Simulation summary

[r2SCAN+SOC] monoclinic Zr4Mo4CN7 in Pm, monoclinic: density of states N(E) averaged over approximately EF ± 0.4 eV = 0.394 states/eV per atom